Simulation summary

With TASK on r2SCAN+rVV10 geometries, we obtain for a short-circuited MIM structure (insulator: wurtzite AlN(0001), electrodes: HfN(110)) (8 cation planes thick, rock-salt HfN strained to fit the film, abrupt single-domain model) (remark: the same calculation in HSE06 missed its lab check) an EC − EF at the interface that the polarisation points away from of 3.57 eV, a Schottky barrier for electrons ΦBn (P toward the contact) of 2.32 eV, a p-type SBH (polarization away from the interface) of 2.41 eV and a hole injection barrier at the electrode to which the polarization points of 3.66 eV.

With TASK on r2SCAN+rVV10 geometries, we obtain for a shorted capacitor of tetragonal (P4mm) BaTiO3 (001) on SrO-ended SrRuO3(001) and under TiN(001) (17 cation planes thick, ending in TiO2, cubic perovskite SrRuO3 and rock-salt TiN strained to fit the film, abrupt single-domain model, polarized away from the top interface) (remark: the same calculation in HSE06 missed its lab check; the top electrode is strained by up to 6.1%; sensitive to the k-mesh; sensitive to spin; a band edge is near the Fermi level in r2SCAN+rVV10, so carriers may spill into the film; electrons in the film probably pin an interface's barrier) an EC − EF at the interface that the polarisation points away from of 0.14 eV, a Schottky barrier for electrons ΦBn (P toward the contact) of 0.18 eV, a p-type SBH (polarization away from the interface) of 2.49 eV and a hole injection barrier at the electrode to which the polarization points of 2.45 eV.

With HSE06 band edges on the r2SCAN+rVV10 line-up, we obtain for a shorted capacitor of tetragonal (P42/nmc) HfO2 (100) between O-ended RuO2(100) electrodes (8 cation planes thick, clamped to the polar phase's lattice, pseudocubic indices, fourfold axis in the plane along the polar phase's long axis, rutile RuO2 strained to fit the film, abrupt single-domain model) (remark: this method missed its lab check; the film's middle turned polar; an electrode reconstructed) a (φn,top + φn,bottom)/2 of 3.50 eV and a two-interface average hole barrier Φh of 2.55 eV.

With RPBE on r2SCAN+rVV10 geometries, we obtain for a Pca2_1 Hf0.5Zr0.5O2(111) ferroelectric capacitor with Ir(111) electrodes under short-circuit boundary conditions (6 cation planes thick, ordered alloy, fcc Ir strained to fit the film, abrupt single-domain model, polarization counted from cubic fluorite, with 1/2 O removed and 1/2 F added for each outermost cation at its top interface, polarized away from the top interface) (remark: the same calculation in HSE06 missed its lab check) an EC − EF at the interface that the polarisation points away from of 1.61 eV, a Schottky barrier for electrons ΦBn (P toward the contact) of 2.02 eV, a p-type SBH (polarization away from the interface) of 2.50 eV and a hole injection barrier at the electrode to which the polarization points of 2.10 eV.

With r2SCAN+rVV10, we obtain for a parallel-plate capacitor of wurtzite-type AlN(0001) with both Pt(111) plates grounded (8 cation planes thick, fcc Pt strained to fit the film, single domain, with 1/3 O added for each outermost cation at its top interface, polarized toward the top interface) (remark: the same calculation in HSE06 missed its lab check; an electrode reconstructed; an interface reacted) an EC − EF at the interface that the polarisation points away from of 3.45 eV, a Schottky barrier for electrons ΦBn (P toward the contact) of 2.14 eV, a p-type SBH (polarization away from the interface) of 1.44 eV and a hole injection barrier at the electrode to which the polarization points of 2.75 eV.

With PBEsol on r2SCAN+rVV10 geometries, we obtain for the IrO2/o-Hf0.5Zr0.5O2/IrO2 stack in short circuit ((001)-oriented Pca2_1 film, O-terminated (100) electrodes) (8 cation planes thick, ordered alloy, rutile IrO2 strained to fit the film, abrupt single-domain model, polarization counted from cubic fluorite, with 1 O added for each outermost cation at its top interface, polarized toward the top interface) (remark: the same calculation in HSE06 missed its lab check; carriers spilled into the film in r2SCAN+rVV10, so barriers and fields reflect a pinned band edge, not the interface) an EC − EF at the interface that the polarisation points away from of 3.20 eV, a Schottky barrier for electrons ΦBn (P toward the contact) of 4.50 eV, a p-type SBH (polarization away from the interface) of 0.89 eV and a hole injection barrier at the electrode to which the polarization points of -0.41 eV.

Calculations on a shorted capacitor of wurtzite Al0.67Sc0.33N (0001) on Pt(111) and under Nb-ended NbN(111) (8 cation planes thick, ordered alloy with zigzag chains of the rarer cation, fcc Pt and rock-salt NbN strained to fit the film, abrupt single-domain model, polarized toward the top interface) with HSE06 band edges on the r2SCAN+rVV10 line-up (remark: this method missed its lab check; the top electrode is strained by up to 5.0%; a band edge is near the Fermi level in r2SCAN+rVV10, so carriers may spill into the film) yield an EC − EF at the interface that the polarisation points away from of 1.94 eV, a Schottky barrier for electrons ΦBn (P toward the contact) of 0.58 eV, a p-type SBH (polarization away from the interface) of 1.88 eV and a hole injection barrier at the electrode to which the polarization points of 3.24 eV.

Calculations on the W/o-Hf0.5Zr0.5O2/W stack in short circuit ((001)-oriented Pca2_1 film, (110)-oriented metal) (8 cation planes thick, ordered alloy, bcc W strained to fit the film, abrupt single-domain model, polarization counted from cubic fluorite, with V in place of all the outermost cations and 1/2 O added for each outermost cation at its top interface, polarized toward the top interface) with PBEsol on r2SCAN+rVV10 geometries (remark: the same calculation in HSE06 missed its lab check; sensitive to spin) yield an EC − EF at the interface that the polarisation points away from of 1.34 eV, a Schottky barrier for electrons ΦBn (P toward the contact) of 2.19 eV, a p-type SBH (polarization away from the interface) of 2.72 eV and a hole injection barrier at the electrode to which the polarization points of 1.88 eV.

With PBEsol on r2SCAN+rVV10 geometries, we obtain for a metal-ferroelectric-metal stack of (001)-oriented P4mm PbTiO3 and Al(001) electrodes at zero bias (16 cation planes thick, ending in TiO2 below and PbO above, fcc Al strained to fit the film, abrupt single-domain model, polarized toward the top interface) (remark: the same calculation in HSE06 missed its lab check; carriers spilled into the film in r2SCAN+rVV10, so barriers and fields reflect a pinned band edge, not the interface) an EC − EF at the interface that the polarisation points away from of -0.18 eV, a Schottky barrier for electrons ΦBn (P toward the contact) of 0.24 eV, a p-type SBH (polarization away from the interface) of 1.89 eV and a hole injection barrier at the electrode to which the polarization points of 1.47 eV.

Calculations on a metal-ferroelectric-metal stack of (001)-oriented P4mm PbZr0.5Ti0.5O3 and Rh(001) electrodes at zero bias (16 cation planes thick, ending in (Zr,Ti)O2 below and PbO above, ordered alloy, fcc Rh strained to fit the film, single domain, polarized toward the top interface) with RPBE on r2SCAN+rVV10 geometries (remark: the same calculation in HSE06 missed its lab check; the electrode is strained by up to 6.0%) yield an EC − EF at the interface that the polarisation points away from of 1.30 eV, a Schottky barrier for electrons ΦBn (P toward the contact) of 1.05 eV, a p-type SBH (polarization away from the interface) of 1.19 eV and a hole injection barrier at the electrode to which the polarization points of 1.44 eV.

With PBEsol on r2SCAN+rVV10 geometries, we obtain for a shorted capacitor of polar (Pca21) HfO2 (001) between Ti-ended TiB2(0001) electrodes (8 cation planes thick, AlB2-type TiB2 strained to fit the film, abrupt single-domain model, polarization counted from cubic fluorite) (remark: the same calculation in HSE06 missed its lab check) an EC − EF at the interface that the polarisation points away from of 0.93 eV, a Schottky barrier for electrons ΦBn (P toward the contact) of 0.60 eV, a p-type SBH (polarization away from the interface) of 3.42 eV and a hole injection barrier at the electrode to which the polarization points of 3.75 eV.

Calculations on the Ru/o-HfO2/Ru stack in short circuit ((111)-oriented Pca2_1 film, (0001)-oriented metal) (10 cation planes thick, hcp Ru strained to fit the film, abrupt single-domain model, polarization counted from cubic fluorite) with LDA on r2SCAN+rVV10 geometries (remark: the same calculation in HSE06 missed its lab check) yield an EC − EF at the interface that the polarisation points away from of 1.73 eV, a Schottky barrier for electrons ΦBn (P toward the contact) of 1.96 eV, a p-type SBH (polarization away from the interface) of 2.55 eV and a hole injection barrier at the electrode to which the polarization points of 2.32 eV.

With LDA on r2SCAN+rVV10 geometries, we obtain for the Mo/o-Hf0.5Zr0.5O2/Mo stack in short circuit ((001)-oriented Pca2_1 film, (110)-oriented metal) (8 cation planes thick, ordered alloy, bcc Mo strained to fit the film, abrupt single-domain model, polarization counted from cubic fluorite, with Mo in place of all the outermost cations and 1 O added for each outermost cation at its top interface, polarized away from the top interface) (remark: the same calculation in HSE06 missed its lab check; sensitive to spin; the film became distorted at an interface) an EC − EF at the interface that the polarisation points away from of 2.31 eV, a Schottky barrier for electrons ΦBn (P toward the contact) of 1.12 eV, a p-type SBH (polarization away from the interface) of 1.70 eV and a hole injection barrier at the electrode to which the polarization points of 2.88 eV.

With LDA on r2SCAN+rVV10 geometries, we obtain for a shorted capacitor of polar (Pca21) Hf0.5Zr0.5O2 (001) on Ti-ended TiN(111) and under Ta(110) (8 cation planes thick, ordered alloy, rock-salt TiN and bcc Ta strained to fit the film, abrupt single-domain model, polarization counted from cubic fluorite, polarized away from the top interface) (remark: the same calculation in HSE06 missed its lab check; the film became distorted at an interface) an EC − EF at the interface that the polarisation points away from of 0.85 eV, a Schottky barrier for electrons ΦBn (P toward the contact) of 0.30 eV, a p-type SBH (polarization away from the interface) of 3.11 eV and a hole injection barrier at the electrode to which the polarization points of 3.65 eV.

Calculations on the TiN/o-Hf0.5Zr0.5O2/TiN stack in short circuit ((001)-oriented Pca2_1 film, Ti-terminated (111) electrodes) (8 cation planes thick, ordered alloy, rock-salt TiN strained to fit the film, abrupt single-domain model, polarization counted from cubic fluorite, with Y in place of all the outermost cations and 1/2 O removed for each outermost cation at its top interface, polarized away from the top interface) with RPBE on r2SCAN+rVV10 geometries (remark: the same calculation in HSE06 missed its lab check; the film became distorted at an interface) yield an EC − EF at the interface that the polarisation points away from of 1.69 eV, a Schottky barrier for electrons ΦBn (P toward the contact) of 0.30 eV, a p-type SBH (polarization away from the interface) of 2.43 eV and a hole injection barrier at the electrode to which the polarization points of 3.82 eV.

Calculations on a zero-bias junction of w-GaN(0001) with N-terminated VN(111) on both sides (8 cation planes thick, rock-salt VN strained to fit the film, abrupt single-domain model) with HSE06 band edges on the r2SCAN+rVV10 line-up (remark: this method missed its lab check; an electrode reconstructed; sensitive to spin; in GaN, electron barriers came out too high and hole barriers too low) yield an EC − EF at the interface that the polarisation points away from of 1.18 eV, a Schottky barrier for electrons ΦBn (P toward the contact) of 1.51 eV, a p-type SBH (polarization away from the interface) of 2.08 eV and a hole injection barrier at the electrode to which the polarization points of 1.75 eV.

With r2SCAN+rVV10, we obtain for a shorted capacitor of wurtzite Al0.67Sc0.33N (0001) between Ti-ended TiN(111) electrodes (8 cation planes thick, ordered alloy with zigzag chains of the rarer cation, rock-salt TiN strained to fit the film, single domain, with 1/3 O added for each outermost cation at its top interface, polarized toward the top interface) (remark: the same calculation in HSE06 missed its lab check; the electrode is strained by up to 5.6%) an EC − EF at the interface that the polarisation points away from of 0.66 eV, a Schottky barrier for electrons ΦBn (P toward the contact) of 1.58 eV, a p-type SBH (polarization away from the interface) of 2.70 eV and a hole injection barrier at the electrode to which the polarization points of 1.78 eV.

With HSE06 band edges on the r2SCAN+rVV10 line-up, we obtain for the Mo/o-HfO2/Mo stack in short circuit ((001)-oriented Pca2_1 film, (110)-oriented metal) (8 cation planes thick, bcc Mo strained to fit the film, abrupt single-domain model, polarization counted from cubic fluorite, with 1/2 O added and 1/2 H added for each outermost cation at its top interface, polarized toward the top interface) (remark: this method missed its lab check) an EC − EF at the interface that the polarisation points away from of 2.29 eV, a Schottky barrier for electrons ΦBn (P toward the contact) of 2.15 eV, a p-type SBH (polarization away from the interface) of 3.84 eV and a hole injection barrier at the electrode to which the polarization points of 3.98 eV.

With PBEsol on r2SCAN+rVV10 geometries, we obtain for a parallel-plate capacitor of wurtzite-type Al0.67Sc0.33N(0001) with both Mo(110) plates grounded (8 cation planes thick, ordered alloy with zigzag chains of the rarer cation, bcc Mo strained to fit the film, abrupt single-domain model, with Al in place of the metal of the electrode's first plane at its top interface, polarized toward the top interface) (remark: the same calculation in HSE06 missed its lab check; an electrode reconstructed) an EC − EF at the interface that the polarisation points away from of 0.82 eV, a Schottky barrier for electrons ΦBn (P toward the contact) of 1.09 eV, a p-type SBH (polarization away from the interface) of 2.05 eV and a hole injection barrier at the electrode to which the polarization points of 1.78 eV.

With TASK on r2SCAN+rVV10 geometries, we obtain for a shorted capacitor of polar (Pca21) Hf0.5Zr0.5O2 (001) between HfN(110) electrodes (8 cation planes thick, ordered alloy, rock-salt HfN strained to fit the film, abrupt single-domain model, polarization counted from cubic fluorite) (remark: the same calculation in HSE06 missed its lab check; the electrode is strained by up to 5.1%; electrons in the film probably pin an interface's barrier) an EC − EF at the interface that the polarisation points away from of 0.89 eV, a Schottky barrier for electrons ΦBn (P toward the contact) of 0.27 eV, a p-type SBH (polarization away from the interface) of 4.42 eV and a hole injection barrier at the electrode to which the polarization points of 5.04 eV.

With HSE06 band edges on the r2SCAN+rVV10 line-up, we obtain for a shorted capacitor of polar (Pca21) Hf0.5Zr0.5O2 (001) between Pd(110) electrodes (8 cation planes thick, ordered alloy, fcc Pd strained to fit the film, abrupt single-domain model, polarization counted from cubic fluorite) (remark: this method missed its lab check; an electrode reconstructed) an EC − EF at the interface that the polarisation points away from of 2.96 eV, a Schottky barrier for electrons ΦBn (P toward the contact) of 3.44 eV, a p-type SBH (polarization away from the interface) of 2.80 eV and a hole injection barrier at the electrode to which the polarization points of 2.32 eV.

Calculations on a Pca2_1 Hf0.5Zr0.5O2(111) ferroelectric capacitor with Rh(111) electrodes under short-circuit boundary conditions (6 cation planes thick, ordered alloy, fcc Rh strained to fit the film, abrupt single-domain model, polarization counted from cubic fluorite, with 1/2 O removed and 1/2 N added for each outermost cation at its top interface, polarized away from the top interface) with r2SCAN+rVV10 (remark: the same calculation in HSE06 missed its lab check) yield an EC − EF at the interface that the polarisation points away from of 1.86 eV, a Schottky barrier for electrons ΦBn (P toward the contact) of 2.18 eV, a p-type SBH (polarization away from the interface) of 2.73 eV and a hole injection barrier at the electrode to which the polarization points of 2.41 eV.

With PBEsol on r2SCAN+rVV10 geometries, we obtain for a parallel-plate capacitor of wurtzite-type Al0.67Sc0.33N(0001) with both Pd(110) plates grounded (8 cation planes thick, ordered alloy with zigzag chains of the rarer cation, fcc Pd strained to fit the film, abrupt single-domain model) (remark: the same calculation in HSE06 missed its lab check; the electrode is strained by up to 5.6%; an electrode reconstructed) an EC − EF at the interface that the polarisation points away from of 1.86 eV, a Schottky barrier for electrons ΦBn (P toward the contact) of 1.16 eV, a p-type SBH (polarization away from the interface) of 0.69 eV and a hole injection barrier at the electrode to which the polarization points of 1.39 eV.

Calculations on a shorted capacitor of polar (Pca21) Hf0.5Zr0.5O2 (001) between Ta-ended TaN(111) electrodes (8 cation planes thick, ordered alloy, rock-salt TaN strained to fit the film, abrupt single-domain model, polarization counted from cubic fluorite, with 1/2 H added for each outermost cation at its top interface, polarized toward the top interface) with RPBE on r2SCAN+rVV10 geometries (remark: the same calculation in HSE06 missed its lab check; an electrode reconstructed) yield an EC − EF at the interface that the polarisation points away from of 0.89 eV, a Schottky barrier for electrons ΦBn (P toward the contact) of 0.87 eV, a p-type SBH (polarization away from the interface) of 3.29 eV and a hole injection barrier at the electrode to which the polarization points of 3.31 eV.

With PBEsol with a finer k-mesh on r2SCAN+rVV10 geometries, we obtain for a shorted Hf0.5Zr0.5O2-based FeCAP (Pca21 phase, (001) orientation) with CoSi2(001) electrodes terminated by cobalt (8 cation planes thick, ordered alloy, fluorite-type CoSi2 strained to fit the film, abrupt single-domain model, polarization counted from cubic fluorite) (remark: the same calculation in HSE06 missed its lab check; the electrode is strained by up to 5.1%) an EC − EF at the interface that the polarisation points away from of 1.24 eV, a Schottky barrier for electrons ΦBn (P toward the contact) of 2.69 eV and a hole injection barrier at the electrode to which the polarization points of 1.37 eV.

With spin-polarized r2SCAN+rVV10 on geometries relaxed without spin, we obtain for a SrRuO3/t-PbTiO3 (P4mm)/SrRuO3 (001) junction with RuO2-terminated electrodes at zero bias (short circuit) (17 cation planes thick, ending in PbO, cubic perovskite SrRuO3 strained to fit the film, abrupt single-domain model, with La in place of all the outermost cations at its top interface, polarized away from the top interface) (remark: the same calculation in HSE06 missed its lab check; sensitive to spin; carriers spilled into the film in r2SCAN+rVV10, so barriers and fields reflect a pinned band edge, not the interface) an EC − EF at the interface that the polarisation points away from of 0.63 eV, a Schottky barrier for electrons ΦBn (P toward the contact) of -0.11 eV, a p-type SBH (polarization away from the interface) of 1.39 eV and a hole injection barrier at the electrode to which the polarization points of 2.13 eV.

With PBEsol on r2SCAN+rVV10 geometries, we obtain for a shorted capacitor of tetragonal (P42/nmc) ZrO2 (100) between RuAl(110) electrodes (8 cation planes thick, clamped to the polar phase's lattice, pseudocubic indices, fourfold axis in the plane along the polar phase's long axis, CsCl-type RuAl strained to fit the film, abrupt single-domain model) (remark: the same calculation in HSE06 missed its lab check) a (φn,top + φn,bottom)/2 of 0.91 eV and a two-interface average hole barrier Φh of 3.12 eV.

Calculations on a zero-bias junction of w-AlN(0001) with Ti-terminated TiN(111) on both sides (8 cation planes thick, rock-salt TiN strained to fit the film, abrupt single-domain model, with 1/3 N removed for each outermost cation at its top interface, polarized away from the top interface) with LDA on r2SCAN+rVV10 geometries (remark: the same calculation in HSE06 missed its lab check) yield an EC − EF at the interface that the polarisation points away from of 0.95 eV, a Schottky barrier for electrons ΦBn (P toward the contact) of 2.17 eV, a p-type SBH (polarization away from the interface) of 3.41 eV and a hole injection barrier at the electrode to which the polarization points of 2.18 eV.

With HSE06 band edges on the r2SCAN+rVV10 line-up, we obtain for a TaN(111)(Ta-terminated)/ZrO2(001)/TaN(111)(Ta-terminated) supercell in short circuit, with ZrO2 in the monoclinic P21/c phase (8 cation planes thick, clamped to the polar phase's lattice, twofold axis a along the polar phase's long axis, rock-salt TaN strained to fit the film, abrupt single-domain model) (remark: this method missed its lab check) a (φn,top + φn,bottom)/2 of 0.74 eV and a two-interface average hole barrier Φh of 4.55 eV.

Calculations on a shorted MIM structure with VN(001) plates and a (001)-oriented P4mm PbTiO3 insulator (16 cation planes thick, ending in TiO2 below and PbO above, rock-salt VN strained to fit the film, abrupt single-domain model, polarized away from the top interface) with LDA on r2SCAN+rVV10 geometries (remark: the same calculation in HSE06 missed its lab check; the electrode is strained by up to 5.3%; sensitive to the k-mesh; carriers spilled into the film in r2SCAN+rVV10, so barriers and fields reflect a pinned band edge, not the interface) yield an EC − EF at the interface that the polarisation points away from of -0.18 eV, a Schottky barrier for electrons ΦBn (P toward the contact) of -0.27 eV, a p-type SBH (polarization away from the interface) of 1.79 eV and a hole injection barrier at the electrode to which the polarization points of 1.88 eV.

Calculations on the Zr/o-ZrO2/Zr stack in short circuit ((001)-oriented Pca2_1 film, (0001)-oriented metal) (8 cation planes thick, hcp Zr strained to fit the film, abrupt single-domain model, polarization counted from cubic fluorite) with TASK on r2SCAN+rVV10 geometries (remark: the same calculation in HSE06 missed its lab check; the electrode is strained by up to 6.2%; an electrode reconstructed) yield an EC − EF at the interface that the polarisation points away from of 0.91 eV and a Schottky barrier for electrons ΦBn (P toward the contact) of 0.71 eV.

Calculations on a shorted capacitor of wurtzite Al0.67Sc0.33N (0001) between Pt(111) electrodes (8 cation planes thick, ordered alloy with zigzag chains of the rarer cation, fcc Pt strained to fit the film, abrupt single-domain model, with Ta in place of the metal of the electrode's first plane at its top interface, polarized away from the top interface) with r2SCAN+rVV10 (remark: the same calculation in HSE06 missed its lab check; an electrode reconstructed) yield an EC − EF at the interface that the polarisation points away from of 0.80 eV, a Schottky barrier for electrons ΦBn (P toward the contact) of 2.27 eV, a p-type SBH (polarization away from the interface) of 2.60 eV and a hole injection barrier at the electrode to which the polarization points of 1.14 eV.